{"formula": "Si(111) surface with all other surface sites capped by H", "case": "reaction SiH3CH3(g) → SiH3* + CH3* (dissociative adsorption) at two neighbouring top atoms (bare Si and bare Si), slab model with a 1.15 nm² lateral cell", "xc": "r2SCAN+rVV10", "product-state bond length of the newly formed Si–Si bond [Å]": 2.34, "C-Si bond length of the newly formed bond in the product [Å]": 1.89}